{"formula": "tetragonal (P42/nmc) ZrO2", "case": "clamped to the polar phase's (011) plane at -1% biaxial strain, in its own lowest orientation", "xc": "HSE06 on r2SCAN+rVV10 geometries", "remark": "not checked against measurements", "highest occupied level relative to that of the polar Pca2_1 film, aligned at the anions [eV]": -0.18, "CBM relative to the polar Pca21 film's CBM, anion-aligned [eV]": -0.03}
{"formula": "polar orthorhombic (Pca21) HfO2 with Ca on 6.25% of the cation sites and compensating vacancies on 3.12% of the O sites", "case": "clamped to the polar phase's (001) plane at -2% biaxial strain, in its own lowest orientation, one quasi-random Hf30Ca2O62 cell", "xc": "HSE06 on r2SCAN+rVV10 geometries", "remark": "not checked against measurements", "highest occupied level relative to that of the polar Pca2_1 film, aligned at the anions [eV]": -0.04, "CBM relative to the polar Pca21 film's CBM, anion-aligned [eV]": -0.04}
{"formula": "antipolar orthorhombic (Pbca) HfO2 with Lu on 6.25% of the cation sites and compensating vacancies on 1.56% of the O sites", "case": "clamped to the polar phase's (001) plane at 0% biaxial strain, in its own lowest orientation, one quasi-random Hf30Lu2O63 cell", "xc": "HSE06 on r2SCAN+rVV10 geometries", "remark": "not checked against measurements", "highest occupied level relative to that of the polar Pca2_1 film, aligned at the anions [eV]": -0.09, "CBM relative to the polar Pca21 film's CBM, anion-aligned [eV]": 0.00}
{"formula": "polar o-ZrO2 with 12.5% of the cations replaced by Y and 3.12% of the O sites left vacant as compensation", "case": "coherent with the (111) plane of the polar phase at 0% biaxial strain, in its own most stable orientation, one SQS supercell (Zr28Y4O62)", "xc": "HSE06 on r2SCAN+rVV10 geometries", "remark": "not checked against measurements; a more distorted form of the stress-free polar phase is lower", "highest occupied level relative to that of the polar Pca2_1 film, aligned at the anions [eV]": 0.00, "CBM relative to the polar Pca21 film's CBM, anion-aligned [eV]": 0.00}
{"formula": "antipolar orthorhombic (Pbca) Hf0.5Zr0.5O2 with Sr on 3.12% of the cation sites and compensating vacancies on 1.56% of the O sites", "case": "clamped to the polar phase's (111) plane at +2% biaxial strain, in its own lowest orientation, one quasi-random Zr16Hf15SrO63 cell", "xc": "HSE06 on r2SCAN+rVV10 geometries", "remark": "not checked against measurements", "highest occupied level relative to that of the polar Pca2_1 film, aligned at the anions [eV]": -0.06, "CBM relative to the polar Pca21 film's CBM, anion-aligned [eV]": 0.23}